DFT results

Calculations on vacant O site near the boundary between non-crystalline ZrO$_{2}$ and non-crystalline Al$_{2}$O$_{3}$ (depth in a-ZrO$_{2}$ = 5.4 Å, relative to interface 1) with HISS (remark: one site in one model; shallow levels aren't counted; a lower structure may be missing) yield a stable charge state at the a-ZrO$_{2}$ VBM of 2 e and a stable charge state with the Fermi level at the conduction band minimum of a-ZrO$_{2}$ of 0.00 e.
Calculations on O vacancy with 2 added H atoms near the amorphous ZrO$_{2}$/amorphous SiO$_{2}$ interface (depth in a-ZrO$_{2}$ = 0.3 Å, relative to interface 1) with HISS (remark: one site in one model; shallow levels aren't counted; the passivant doesn't stay bonded at the defect; a nearby site is lower; a lower state of another sort isn't counted) yield a stable charge state at the a-ZrO$_{2}$ VBM of 4 e and a stable charge state with the Fermi level at the conduction band minimum of a-ZrO$_{2}$ of -2 e.